DFT results

- YMgCu2Ga2 [P-3m1]: r²SCAN elastic constant C11 182 GPa, elastic constant C12 68.2 GPa, elastic constant C13 47.1 GPa, elastic constant C33 128 GPa, elastic constant C44 48.3 GPa, elastic constant C14 9.1 GPa
- La₂NCl₃ [Ibam]: r²SCAN elastic constant C11 67.5 GPa, elastic constant C12 32.9 GPa, elastic constant C13 19.9 GPa, elastic constant C22 83.0 GPa, elastic constant C23 31.9 GPa, elastic constant C33 104 GPa
- Mn(OH)Cl [Pnma]: r2SCAN+U+rVV10 elastic constant C11 79.7 GPa, elastic constant C12 34.6 GPa, elastic constant C13 18.9 GPa, elastic constant C22 100 GPa, elastic constant C23 27.3 GPa, elastic constant C33 48.7 GPa
- Zr₂Te [C2/m]: r2SCAN+rVV10 elastic constant C46 -1.2 GPa
- Sn₃AsTeS [P2₁/m]: r2SCAN+rVV10 elastic constant C46 -0.9 GPa
- Sc3Co2In4 [P-6]: r²SCAN elastic constant C11 141 GPa, elastic constant C12 53.2 GPa, elastic constant C13 56.8 GPa, elastic constant C33 129 GPa, elastic constant C44 69.9 GPa
- Ba₂LaPdO₆ [Fm3̄m]: r²SCAN elastic constant C11 252 GPa, elastic constant C12 66.3 GPa, elastic constant C44 28.8 GPa
- EuPdH₃ [Pm3̄m]: r²SCAN elastic constant C11 146 GPa, elastic constant C12 70.2 GPa, elastic constant C44 42.3 GPa